* NbMo2 (No. 139): DFT (r2SCAN) 4d orbital population per Nb atom (occupied states) 4.1, niobium 4d band centre (filled states only, Fermi level at zero) -2.38 eV, 4d orbital population per Mo atom (occupied states) 5.2, molybdenum 4d band centre (filled states only, Fermi level at zero) -2.47 eV